Calculated properties

Within OFR2, Ta$_2$Au in #69 is found to have a density of states within about 0.2 eV of the Fermi level of 0.641 states/eV per atom and a mean Fermi velocity of 5.117 10⁵ m/s. When unstrained Fe0.5Ni0.5 (alloy, Fm-3m) is measured, the ordered moment is 2.54 μB (single crystal, for Fe, 300 K, disordered, neutron scattering). Within DFT-r2SCAN, L10 NiFe in #123 (sheared by +3.38% between the [001] and [100] axes) is found to have a density of states within about 0.2 eV of the Fermi level of 0.550 states/eV per atom, a mean Fermi velocity of 5.671 10⁵ m/s, a spin polarisation near the Fermi level of -55.89 % and a largest spin moment on one atom of 3.030 μB.